* WMo in Cmmm, (100) surface, 7.9 Å film: rev-vdW-DF2 (remark: doubtful: it includes the strain energy of another functional's geometry) surface energy 3.99 J m⁻²
* L12 YIn3(111), 10.5 Å slab: r²SCAN+rVV10 (remark: doubtful: it includes the strain energy of another functional's geometry) surface energy 0.89 J m⁻²
* C40 CrSi2(0001), 6.4 Å slab: r²SCAN (remark: doubtful: it includes the strain energy of another functional's geometry) surface energy 2.02 J m⁻²
* rhombohedral Al4P2AsSb(11-20) in #160, 8.1 Å slab: PBEsol+D3(BJ) (remark: doubtful: it includes the strain energy of another functional's geometry) surface energy 0.97 J m⁻²
* rhombohedral Sn2AsI(11-20) in #166, 4.2 Å slab: PBE (remark: doubtful: it includes the strain energy of another functional's geometry) surface energy 0.17 J m⁻²
* rhombohedral Al3InAsSb3(11-20) in #160, 17.3 Å slab: PBEsol+D3(BJ) (remark: doubtful: it includes the strain energy of another functional's geometry) surface energy 1.12 J m⁻²
* trigonal InGaAl2O6(10-10) in #164, 5.5 Å slab: PET-MAD-S 1.6+D3(BJ) (machine-learned potential) surface energy 1.29 J m⁻²
* InAlPSb in R3m, (11-20) surface, 6.4 Å film: r²SCAN surface energy 0.69 J m⁻²
* hexagonal Li3Bi(0001) in #194, 16.9 Å slab: PBE+D3(BJ) surface energy 0.57 J m⁻²
* SrAl2Si2 in P-3m1, (11-20) surface, 8.4 Å film: PET-OMAD-S (machine-learned potential) surface energy 0.90 J m⁻²
* tetragonal VAl(110) in #123, 15.1 Å slab: PET-MAD-S 1.6 (machine-learned potential) surface energy 1.92 J m⁻²
* hcp Ag(0001), 9.6 Å slab: EAM (force field) surface energy 0.62 J m⁻² [experiment: Ag (Fm-3m): mean surface energy = 1.1 J/m² (solid-vapour, at the melting point)]